DFT results

* Br–H bond cleavage in adsorbed HBr, leaving Br* and H*, on Al3Ti(110) with Al termination: r²SCAN+rVV10//rev-vdW-DF2 (remark: not checked against measurements) reaction energy at infinite separation of the adsorbed species -1.51 eV
* H-passivated Si(001) (2×1) in which the first atom's dimer partner is one Sb atom, reaction H* + H* → H2(g) (recombinative desorption) at neighbouring atoms of two dimers in one row (Si-H and Si-H), no hydrogen adsorbed on antimony, 2.36 nm^2 supercell: transition-state theory on HSE06-D3(BJ)//r²SCAN+rVV10 (remark: r2SCAN+rVV10 missed its lab check on barriers) log10(k/s⁻¹) at 400 °C -3.0, log10(k/s⁻¹) at 600 °C 0.9, log10(k/s⁻¹) at 800 °C 3.4, log10(k/s⁻¹) at 1000 °C 5.1
* amorphous SiO2 with 4.1 OH per nm², reaction [C5H9O2]* + MoCl5 → Cl* + [C5H9O2]MoCl4 at a full inhibitor layer of pivalic acid (bound by tBuCOOH + OH* → C5H9O2* + H2O; 2.8 per nm²), less one molecule per cell,, 1.45 nm² cell: r²SCAN+rVV10 (remark: not checked against measurements; a higher saddle may lie on the way; an unconfirmed saddle; one patch of a glass that a learned potential made; the slab has a lower form) transition-state energy relative to the separated reactants 1.29 eV, transition-state energy relative to the adsorbed state 2.33 eV
* a-InGaZnO (In:Ga:Zn = 2:3:1), O atom (bonded to 3 In and 1 Zn at 2.01 to 2.27 Å), quenched structure 1, no defects: LAK on r²SCAN geometries (remark: such values missed their lab check; a learned potential made the glass) ¹⁷O quadrupolar coupling constant C_Q -1.65 MHz
* gas-phase dissociation iPrNH2 → NHiPr + H, parent molecule: isopropylamine: r²SCAN-D4//ωB97X-D3(BJ) (remark: not checked against measurements) bond dissociation energy (BDE) at 0 K 4.02 eV
* aluminum (space group Fm-3m), substitutional Ga on the Al site at the (111) intrinsic stacking fault, ΔE = E(site) − E(bulk site): RPBE on rescaled r²SCAN geometries (VASP) (remark: not checked against measurements) site energy at 1.2 Å from the fault center (hexagonal stacking) -0.033 eV, E_site at d = 3.5 Å from the fault center (cubic layer) -0.002 eV
* reaction C3F3⁺(g) → CFCCF(g) + F⁺(g), parent molecule: trifluoropropargyl radical: ωB97M-V//ωB97X-D3(BJ) (remark: not checked against measurements; a ground state's spin is unsure) reaction energy for dissociation at 0 K 14.04 eV
* (103) symmetric tilt boundary with tilt axis [010] in C11b WSi2: r2SCAN meta-GGA minimum Si-Si internuclear distance 2.58 angstrom, smallest distance between an silicon atom and any tungsten atom 2.58 angstrom, minimum W-W internuclear distance 3.20 angstrom
* tungsten (space group Im-3m), shear plane (123), shear direction [11-1], remaining stresses zero: RPBE (remark: not checked against measurements) engineering shear strain at peak shear stress 21 %
* TS of the addition channel leading to WO(CH3O)(OH)Cl2 in the gas-phase reaction of WO2Cl2 with CH3OH, singlet PES: ωB97X-D3(BJ) r_H–O (breaking bond) 1.24 angstrom, Mayer bond order of the scissile hydrogen–oxygen bond 0.41, interatomic distance R(W-O) of the incipient bond 2.09 angstrom, Mayer bond order between the bond-forming W and O atoms 0.62, interatomic distance R(H-O) of the incipient bond 1.21 angstrom, Mayer bond order between the bond-forming H and O atoms 0.48
* Al-doped InAs (F-43m, 6.25% of In sites substituted, 1.1×10²¹ cm⁻³), periodically repeated neutral impurity, at the pure host's r2SCAN+rVV10 lattice constants, SOC not included: HSE06 on r²SCAN geometries (remark: not checked against measurements) folding-corrected conduction band slope dE/dk relative to the undoped band's, at the energy one electron per dopant would fill up to 0.99, spectral weight of the unfolded conduction band at the hypothetical EF for n = N_dopant 98 %, fraction of conduction-band weight on aluminum at the level one electron per dopant would fill to 1.7 %, fraction of the conduction band on the replaced host atom prior to doping, at the filling level for one electron per dopant 3.3 %
* hydrogenated amorphous Si network (H12Si108) in which 10% of the atoms are H, reaction Si-H + H2O → Si-OH + H2 of one molecule with one Si-H bond, at one 1.49 Å bond picked as typical, with the attacked Si bonded to H at 1.49, H at 1.49, Si at 2.34 and Si at 2.36 Å, and the leaving H to 1 Si: r²SCAN+rVV10 (remark: barely checked against measurements; a learned potential made the glass; probably about 0.2 eV too low, to judge by coupled cluster on molecules) barrier height from the molecule's lowest-energy configuration adjacent to the bond 0.98 eV